β-GaS [P6$_3$/mmc], +1.12% shear, axes [1-100] and [11-20] by HSE06+D3 -> theoretical band-gap energy 2.50 eV; vs lab value: unstrained GaS (P63/mmc): band gap = 2.5 eV
Al2 S2 Se1 [I4$_1$md] by LDA (VWN) -> theoretical band-gap energy 2.70 eV